Simulation summary

When a neutral Se vacancy defect in monoclinic silver mercury selenide Ag2HgSe2 [C2/m, no. 12] (supercell of 35 atoms) is calculated with r²SCAN, the mean outward displacement of first-shell atoms from the defect site is -0.414 Å and the largest displacement magnitude among host-lattice atoms is 0.702 Å.